| formula | space group | case | method | DOS within ~0.2 eV of E$_{F}$ [states/eV per atom] | Fermi velocity averaged over the Fermi surface [10⁵ m/s] |
|---|---|---|---|---|---|
| FeCoSeTe | Pmm2 | -2.25% biaxial strain in the (001) plane | LAK | 0.620 | 2.963 |